gas-phase dissociative ionization e⁻ + SiMe(OH) → SiMe + OH⁺ + 2 e⁻
functional: B2GP-PLYP-D3(BJ)//ωB97X-D3(BJ)
remark: not checked against measurements
E_th (thermochemical, 0 K): 18.13 eV

electron-induced heterolytic cleavage SnF₂Br₂ → SnFBr₂⁺ + F⁻ in the gas phase
functional: CCSD(T)//ωB97X-D3(BJ)
remark: not checked against measurements
E_th (thermochemical, 0 K): 9.97 eV

gas-phase reaction e + SnBrI₃ → SnBrI₂ + I⁺ + 2e
functional: CCSD(T)//ωB97X-D3(BJ)
remark: not checked against measurements
E_th (thermochemical, 0 K): 12.53 eV

the gas-phase dissociative electron attachment e⁻ + ZrHF → ZrH⁻ + F
functional: r2SCAN-D4//ωB97X-D3(BJ)
remark: not checked against measurements
E_th (thermochemical, 0 K): 6.08 eV

gas-phase reaction e + GaFI → GaI + F⁺ + 2e
functional: CCSD(T)//ωB97X-D3(BJ)
remark: not checked against measurements
E_th (thermochemical, 0 K): 20.59 eV

gas-phase dissociative ionization e⁻ + GeMe(OMe)2 → Ge(OMe)2 + CH3⁺ + 2 e⁻
functional: PBE0-D3(BJ)//ωB97X-D3(BJ)
remark: not checked against measurements
E_th (thermochemical, 0 K): 11.04 eV

gas-phase dissociative ionization e⁻ + InMe2(OPh) → InMe(OPh)⁺ + CH3 + 2 e⁻
functional: ωB97M-V//ωB97X-D3(BJ)
remark: not checked against measurements
E_th (thermochemical, 0 K): 9.37 eV

electron-impact ion-pair formation from gas-phase Cr(CO)₃ producing Cr(CO)₂⁻ and CO⁺
functional: CCSD(T)//ωB97X-D3(BJ)
remark: not checked against measurements; a ground state's spin is unsure
E_th (thermochemical, 0 K): 14.58 eV

gas-phase dissociative electron attachment e⁻ + SbH2Me → SbHMe + H⁻
functional: B2GP-PLYP-D3(BJ)//ωB97X-D3(BJ)
remark: not checked against measurements
E_th (thermochemical, 0 K): 2.20 eV

gas-phase dissociative electron attachment e⁻ + Nb(NtBu)(OH)2 → Nb(OH)2 + NtBu⁻
functional: PBE0-D3(BJ)//ωB97X-D3(BJ)
remark: not checked against measurements
E_th (thermochemical, 0 K): 4.79 eV

gas-phase reaction e + HfCl₃(NSi₂H₆) → HfCl₂(NSi₂H₆) + Cl⁺ + 2e
functional: B2GP-PLYP-D3(BJ)//ωB97X-D3(BJ)
remark: not checked against measurements
E_th (thermochemical, 0 K): 18.22 eV

gas-phase dissociative electron attachment e⁻ + SiF3(hfac) → SiF3⁻ + hfac, hfac: hexafluoroacetylacetonato
functional: ωB97M-V//ωB97X-D3(BJ)
remark: not checked against measurements
E_th (thermochemical, 0 K): 2.17 eV

gas-phase dissociative electron attachment e⁻ + Cu(nacnac)(PH3) → Cu(PH3)⁻ (as loosely held pieces) + nacnac, nacnac: N,N'-dimethyl-2,4-pentanediiminato
functional: ωB97M-V//ωB97X-D3(BJ)
remark: not checked against measurements
E_th (thermochemical, 0 K): 3.30 eV

WF⁺ + OH + 2e⁻ channel in electron ionization of gas-phase WF(OH)
functional: r2SCAN-D4//ωB97X-D3(BJ)
remark: not checked against measurements; a ground state's spin is unsure
E_th (thermochemical, 0 K): 13.05 eV

gas-phase dissociative ionization e⁻ + SiMe3(OAc) → SiMe2(OAc)⁺ + CH3 + 2 e⁻
functional: PBE0-D3(BJ)//ωB97X-D3(BJ)
remark: not checked against measurements
E_th (thermochemical, 0 K): 9.08 eV

gas-phase dissociative electron attachment e⁻ + (SiMeCl2)2 → CH3SiClSiCl2CH3 + Cl⁻, parent molecule: 1,1,2,2-tetrachloro-1,2-dimethyldisilane
functional: CCSD(T)//ωB97X-D3(BJ)
remark: not checked against measurements
E_th (thermochemical, 0 K): 1.19 eV

ion-pair production in the gas phase (e + IrCl₂(OH) → IrCl₂⁺ + OH⁻ + e)
functional: CCSD(T)//ωB97X-D3(BJ)
remark: not checked against measurements; a ground state's spin is unsure
E_th (thermochemical, 0 K): 10.80 eV

the gas-phase ion-pair formation e⁻ + Se(SH) → Se⁺ + SH⁻ + e⁻
functional: PBE0-D3(BJ)//ωB97X-D3(BJ)
remark: not checked against measurements
E_th (thermochemical, 0 K): 10.37 eV

gas-phase dissociative ionization e⁻ + SiMe3(nBu) → SiMe3⁺ + nBu + 2 e⁻
functional: r2SCAN-D4//ωB97X-D3(BJ)
remark: not checked against measurements
E_th (thermochemical, 0 K): 9.75 eV

the gas-phase dissociative ionization e⁻ + SiCl2(OH) → SiCl2⁺ + OH + 2 e⁻
functional: ωB97M-V//ωB97X-D3(BJ)
remark: not checked against measurements
E_th (thermochemical, 0 K): 13.02 eV

gas-phase dissociative ionization e⁻ + IrMeF3 → IrF3 + CH3⁺ + 2 e⁻
functional: B2GP-PLYP-D3(BJ)//ωB97X-D3(BJ)
remark: not checked against measurements; a ground state's spin is unsure
E_th (thermochemical, 0 K): 11.90 eV

the gas-phase dissociative electron attachment e⁻ + InH2 → InH⁻ + H
functional: ωB97M-V//ωB97X-D3(BJ)
remark: not checked against measurements
E_th (thermochemical, 0 K): 1.19 eV

dissociative electron ionisation of isolated Mo(CO)₄(N₂) (products: Mo(CO)₄, N₂⁺, 2 e⁻)
functional: ωB97M-V//ωB97X-D3(BJ)
remark: not checked against measurements
E_th (thermochemical, 0 K): 16.70 eV

gas-phase dissociative electron attachment e⁻ + GeCl2(NEtMe) → GeCl2⁻ + NEtMe
functional: PBE0-D3(BJ)//ωB97X-D3(BJ)
remark: not checked against measurements
E_th (thermochemical, 0 K): -0.25 eV

gas-phase dissociative electron attachment e⁻ + SnCl2(NEt2) → SnCl(NEt2)⁻ + Cl
functional: PBE0-D3(BJ)//ωB97X-D3(BJ)
remark: not checked against measurements
E_th (thermochemical, 0 K): 1.44 eV

the gas-phase dissociative electron attachment e⁻ + SnMe(NH2) → SnMe + NH2⁻
functional: ωB97M-V//ωB97X-D3(BJ)
remark: not checked against measurements
E_th (thermochemical, 0 K): 2.56 eV

electron-induced heterolytic cleavage MoF₂Cl₂ → MoF₂Cl⁺ + Cl⁻ in the gas phase
functional: ωB97M-V//ωB97X-D3(BJ)
remark: not checked against measurements
E_th (thermochemical, 0 K): 8.97 eV

dissociative electron capture by gaseous AsH₂(NH₂) to form the AsH₂⁻ anion and neutral NH₂
functional: ωB97M-V//ωB97X-D3(BJ)
remark: not checked against measurements
E_th (thermochemical, 0 K): 1.50 eV

gas-phase DEA channel RuCl₃(OH) + e⁻ → RuCl₃ + OH⁻
functional: CCSD(T)//ωB97X-D3(BJ)
remark: not checked against measurements; some of this molecule's thresholds have a large triples correction
E_th (thermochemical, 0 K): 0.88 eV

electron-impact ion-pair formation from gas-phase BH₂(CO) producing BH₂⁻ and CO⁺
functional: CCSD(T)//ωB97X-D3(BJ)
remark: not checked against measurements; a ground state's spin is unsure
E_th (thermochemical, 0 K): 15.83 eV

the gas-phase dissociative ionization e⁻ + MeOH → CH2OH + H⁺ + 2 e⁻, parent molecule: methanol
functional: CCSD(T)//ωB97X-D3(BJ)
E_th (thermochemical, 0 K): 17.68 eV

gas-phase reaction e + WOCl₄(C₂H₄) → WOCl₃(C₂H₄) + Cl⁺ + 2e
functional: PBE0-D3(BJ)//ωB97X-D3(BJ)
remark: not checked against measurements
E_th (thermochemical, 0 K): 15.67 eV